First-principles data

| Crystal | Space group | System | Functional | Theoretical E_gap [eV] |
|---|---|---|---|---|
| AuPd2Sn | P3m1 | on the lattice of AuAg2Sn | HSE06 | 0.00 |
| tetragonal Ba4BiTe2Br | I4/mmm | - | GAM | 0.67 |
| Y2NiCu | Amm2 | on the lattice of La2NiCu | HSE06 | 0.00 |
| hexagonal HfTe | P-6m2 | - | LAK | 0.00 |